Computed values

- Pd12VTe3 [P4/mmm]: DFT-r2SCAN g(E_F) 0.94 per eV per atom
- Al2MnTa [P4mm]: DFT-r2SCAN g(E_F) 0.46 per eV per atom
- Ga2Ni3Mg2 [R-3m]: DFT-r2SCAN g(E_F) 0.36 per eV per atom
- Ca2Cu4GeP3 [P-4m2]: DFT-r2SCAN g(E_F) 0.31 per eV per atom
- ZrVAs [I4/mmm]: DFT-r2SCAN g(E_F) 0.52 per eV per atom
- Sn2CuAgSe4 [Fmm2]: r2SCAN+rVV10 g(E_F) 0.19 per eV per atom
- La3BC3 [Cmcm]: DFT-r2SCAN g(E_F) 0.043 per eV per atom
- YFe12B6 [R-3m]: DFT-r2SCAN g(E_F) 0.56 per eV per atom
- Al6V2Hf3 [Pmmn]: DFT-r2SCAN g(E_F) 0.47 per eV per atom
- MgZn2Al3 [Immm]: DFT-r2SCAN g(E_F) 0.30 per eV per atom
- Al7Ag [R-3m]: DFT-r2SCAN g(E_F) 0.33 per eV per atom
- CoSc2La [P4/mmm]: DFT-r2SCAN g(E_F) 0.86 per eV per atom